At the PBEsol level, a neutral In vacancy in InVC2 in P3m1 (36-atom cell) shows a mean outward shift of the defect site's first shell of neighbours of 0.130 Å and a largest shift of a host atom of 0.558 Å. According to PBE, a neutral Mg vacancy in half-Heusler MgPtSb in F-43m (24-atom cell) has a mean outward shift of the defect site's first shell of neighbours of 0.055 Å and a largest shift of a host atom of 0.055 Å.